## TaVB4 (tantalum vanadium boride) [P6/mmm, #191], (10-12) slab
r2SCAN+rVV10 results
work function: 4.63 eV

## LiSc3Pt4 [P4/mmm], (103) surface
r2SCAN+rVV10 results
work function: 3.79 eV